Calculated properties

Within DFT-r2SCAN, Al2 As1 Au5 Sr1 (space group P1) is found to have an enthalpy of formation of -0.51 eV atom⁻¹.
MoRh2Cu (space group I4/mmm) was studied in DFT-r2SCAN, where its average volume per atom equals 13.6 Å3/atom.